Computed values

| crystal | system | theory | Sn–B interatomic distance (4 closest B neighbours) [angstrom] | Sn–B bond-stretching stiffness for each of the 4 B atoms closest to Sn [eV/Å²] |
|---|---|---|---|---|
| c-boron monoarsenide | tin on the arsenic site, q = -1 | HSE | 2.19 | 10.0 |